Simulation summary

Ta substituting for V in MoVSe2Te2 in P-6m2 (1 in 4) was studied in r²SCAN+D3(BJ), where its lattice constant a equals 3.462 Å, its lattice constant c equals 13.44 Å, its mean distance from the doped site to its 6 nearest neighbours equals 2.580 Å and its change in volume per atom equals 1.872 %.
a (001)-oriented silver metaborate surface in C2/c (11.4 Å thick film) was studied in DFT-PBEsol, where its electron affinity equals 4.47 eV.
Within DFT-r2SCAN, V₃C₂ in R-3c is found to have a density of states within about 0.2 eV of the Fermi level of 0.642 states/eV per atom.
Pb₂Sn₄TeSSe₄ in Cmmm was studied in HSEsol (remark: doubtful: it includes the strain energy of another functional's geometry), where its energy of mixing from PbSn2SSe2 and PbSn2TeSe2 in the I4/mmm structure equals 12.47 meV/atom.
Zn substituting for B in Ga2BAs2Sb in Cm (1 in 5) was studied in GAM, where its calculated widest gap near the Fermi level equals 0.344 eV and its calculated gap between filled and empty levels equals 0.000 eV.
Within DFT (LDA), ordered Mg₀.₅Cd₀.₅I₂ in P2/m is found to have a volume of 32.9 Å³ per atom.
Within DFT-r2SCAN, S on the Se site in Y₈BiTe₄Se₃ in R-3m (site fraction 1/6) is found to have a substitution energy of -0.55 eV.
The (10-10) surface of Y6MnAs2 in P-62m (13.5 Å film) was studied in DFT-r2SCAN, where its net magnetic moment equals 0.03 μB per atom.
The neutral Se vacancy (6-fold site) in a sheet of Mg₂Al₂S₂Se₃ (cell size N_atoms = 36) was studied in DFT-HSE06, where its calculated widest gap near the Fermi level equals 1.339 eV and its calculated gap between filled and empty levels equals 0.344 eV.
Within DFT-PBEsol, a (110)-oriented Hf₅CoZn₄ surface in P4/mmm (9.1 Å thick film) is found to have a density of states within about 0.2 eV of the Fermi level of 0.932 states/eV per atom.
V2MnRu3 in P4/mmm was studied in MACE-MPA-0 (machine-learned potential) (remark: not the ground state), where its lowest optical phonon at the zone centre (negative if imaginary) equals 106.7 cm⁻¹.
Mg₄YPt₅ in P4/mmm was studied in rev-vdW-DF2, where its density of states within about 0.2 eV of the Fermi level equals 0.251 states/eV per atom.
a (110)-oriented TiCo₃Al₂ surface in P4/mmm (4.1 Å thick film) was studied in PBEsol+DMFT, where its calculated band gap equals 0.00 eV.
The neutral Br vacancy in CsSrBiBr₆ in P312 (cell size N_atoms = 27) was studied in r²SCAN+D4, where its net spin moment of the cell equals 1 μB and its largest spin moment on one atom equals 0.422 μB.
Within DFT-r2SCAN, HfNbCoGe₂ in C2/m is found to have a formation energy of -0.54 eV per atom.
Ge on the Pb site (site 3 of 3) in Pb₅Sn₃Te₈ in Cmmm (site fraction 1/10) was studied in N12 (remark: doubtful: the cells may differ in a second way, such as a distortion that only some of them made, so their differences needn't come from the stated change), where its substitution energy equals 0.63 eV.
Within MACE-MPA-0 (machine-learned potential), Mn₂CoB₂ in Cmmm is found to have a formation energy of -0.37 eV per atom.
The (110) surface of Ni5Ga4Al in P4/mmm (8.2 Å film) was studied in SevenNet-0 (machine-learned potential), where its surface energy equals 0.93 J/m².
Within SOGGA, Ta₂W₆NbMo in Amm2 is found to have a formation energy of -0.07 eV per atom.
As substituting for S (site 5 of 8) in HgZn3S4 in Pm (1 in 16) was studied in PBEsol+D3(BJ) (remark: doubtful), where its net spin moment of the cell equals 0.332 μB and its largest spin moment on one atom equals 0.125 μB.
Within r²SCAN+D3(BJ), Sc₃As₂Se in C2/m is found to have a density of states within about 0.4 eV of the Fermi level of 0.304 states/eV per atom.
Within HISS, the (110) surface of Zr5Rh4Cu in P4/mmm (7.0 Å film) (remark: doubtful: it includes the strain energy of another functional's geometry) is found to have a surface energy of 1.52 J/m².
CaMgC₃ in Pmn2₁ was studied in DFT-r2SCAN, where its elastic Debye temperature equals 493.1 K.
SmTlTe₂ in R-3m was studied in DFT-HSE06, where its calculated band gap equals 0.00 eV.